Calculations on orthorhombic KCuS (001) (space group Pnma) (15.5 Å film) with r2SCAN+D3(BJ)-ATM yield a specific surface energy of 0.43 J m⁻².

Calculations on tetragonal WCr4 (110) (space group I4/m) (13.7 Å film) with DFT (LDA) (remark: doubtful: it includes the strain energy of another functional's geometry) yield a specific surface energy of 3.71 J m⁻².

Calculations on rhombohedral Ru2Co5 (10-11) (space group R-3m) (11.0 Å film) with DFT-PBEsol yield a specific surface energy of 2.66 J m⁻².

With DFT-r2SCAN, we obtain for rhombohedral Ti2ZrMoC4 (11-20) (space group R3m) (4.7 Å film) a specific surface energy of 3.39 J m⁻².

With DFT-PBEsol, we obtain for orthorhombic InGaNSb (100) (space group Pmn21) (9.6 Å film) a specific surface energy of 0.35 J m⁻².

With r2SCAN+SOC, we obtain for rhombohedral YHfN2 (11-20) (space group R-3m) (6.5 Å film) a specific surface energy of 2.56 J m⁻².

With DFT-HSE06, we obtain for orthorhombic CaAg2GeS4 (100) (space group I222) (10.2 Å film) a specific surface energy of 0.29 J m⁻².

With r2SCAN+SOC, we obtain for orthorhombic LaPdGaAl2 (100) (space group Imm2) (8.6 Å film) a specific surface energy of 1.26 J m⁻².

With DFT-HSE06, we obtain for the (10-10) surface of MgCu3Zn2 (space group P63/mmc) (3.6 Å film) (remark: doubtful: it includes the strain energy of another functional's geometry) a specific surface energy of 1.26 J m⁻².

Calculations on the (110) surface of tetragonal cobalt monoboride (CoB) (space group I41/amd) (5.2 Å film) with PET-OMAD-S (machine-learned potential) yield a specific surface energy of 2.49 J m⁻².

Calculations on orthorhombic NbPdSi (110) (space group Pnma) (9.7 Å film) with r2SCAN+rVV10 (remark: doubtful: it includes the strain energy of another functional's geometry) yield a specific surface energy of 2.64 J m⁻².

With vdW-DF-cx, we obtain for the (110) surface of Co2NiCu2 (space group I4mm) (6.9 Å film) (remark: doubtful: it includes the strain energy of another functional's geometry) a specific surface energy of 2.80 J m⁻².

With PET-OMat-S (machine-learned potential), we obtain for monoclinic TlCuTiTe3 (010) (space group P21/m) (3.9 Å film) a specific surface energy of 0.17 J m⁻².

Calculations on the (100) surface of Ba2Mg6In (space group C2/m) (5.3 Å film) with HISS (remark: doubtful: it includes the strain energy of another functional's geometry) yield a specific surface energy of 0.50 J m⁻².

Calculations on the (100) surface of SrGaN (space group P4/nmm) (7.5 Å film) with mBEEF (remark: doubtful: it includes the strain energy of another functional's geometry) yield a specific surface energy of 0.86 J m⁻².

With DFT (LDA), we obtain for tetragonal PtNi4Cu4 (100) (space group I4/mmm) (7.6 Å film) (remark: doubtful: it includes the strain energy of another functional's geometry) a specific surface energy of 2.97 J m⁻².

Calculations on tetragonal Zr2AgIn (110) (space group P4/mmm) (8.8 Å film) with DFT-r2SCAN yield a specific surface energy of 1.49 J m⁻².

With SG4, we obtain for the (100) surface of AuSn5P4 (space group I4/mmm) (7.8 Å film) (remark: doubtful: it includes the strain energy of another functional's geometry) a specific surface energy of 0.64 J m⁻².

Calculations on tetragonal KMnTe2 (100) (space group I-4m2) (6.4 Å film) with DFT-r2SCAN yield a specific surface energy of 0.43 J m⁻².

Calculations on the (110) surface of CaZrIr2 (space group P4/mmm) (6.8 Å film) with DFT-PBEsol yield a specific surface energy of 1.71 J m⁻².

With DFT-PBEsol, we obtain for cubic Hf3Si (111) (space group Pm-3m) (9.7 Å film) a specific surface energy of 1.76 J m⁻².

Calculations on the (110) surface of V3Mo (space group Cmcm) (4.9 Å film) with DFT-HSE06 (remark: doubtful: it includes the strain energy of another functional's geometry) yield a specific surface energy of 2.88 J m⁻².

With DFT-HSE06, we obtain for the (11-20) surface of SrPtSb (space group P-6m2) (9.0 Å film) (remark: doubtful: it includes the strain energy of another functional's geometry) a specific surface energy of 0.89 J m⁻².

Calculations on the (100) surface of CuAl2-type Ta2Ni (space group I4/mcm) (9.2 Å film) with SevenNet-l3i5 (machine-learned potential) yield a specific surface energy of 2.19 J m⁻².

Calculations on orthorhombic ordered FrBr0.8I0.2 (100) (space group Immm) (10.5 Å film) with HSEsol (remark: doubtful: it includes the strain energy of another functional's geometry) yield a specific surface energy of 0.16 J m⁻².

With DFT (LDA), we obtain for cubic CuTeSe (001) (space group P213) (9.4 Å film) (remark: doubtful: it includes the strain energy of another functional's geometry) a specific surface energy of 0.41 J m⁻².

With DFT-PBEsol, we obtain for cubic CrMn2Si (110) (space group Fm-3m) (3.9 Å film) (remark: doubtful) a specific surface energy of 2.72 J m⁻².

With vdW-DF2, we obtain for the (10-10) surface of Sc3Ru3Ge2Si (space group P-62m) (6.0 Å film) (remark: doubtful: it includes the strain energy of another functional's geometry) a specific surface energy of 1.43 J m⁻².

Calculations on 4H-silver (10-11) (9.0 Å film) with MS-PBEl (remark: doubtful: it includes the strain energy of another functional's geometry) yield a specific surface energy of 0.89 J m⁻². In the lab, Ag (Fm-3m) shows a mean surface energy of 1.14 J/m².

Calculations on trigonal SrYPt2P2 (11-20) (space group P-3m1) (6.1 Å film) with r2SCAN+SOC (remark: doubtful: it includes the strain energy of another functional's geometry) yield a specific surface energy of 1.35 J m⁻².

Calculations on tetragonal Ta2NbGe2 (100) (space group P4/mbm) (10.2 Å film) with SevenNet-0 (machine-learned potential) yield a specific surface energy of 2.22 J m⁻².

With PBEsol+D3(BJ), we obtain for monoclinic SrTeF6 (100) (space group C2/m) (8.9 Å film) (remark: doubtful: it includes the strain energy of another functional's geometry) a specific surface energy of 0.23 J m⁻².